Calculated properties

## hexagonal Si2H2Se3 in P61
r²SCAN results
volume: 24.5 Å³/atom

## LiCl(100)/CaGeN2(100) interface
r²SCAN+rVV10 with HSE06 band edges results
valence offset (film less substrate): -2.44 eV
conduction offset (film less substrate): 1.45 eV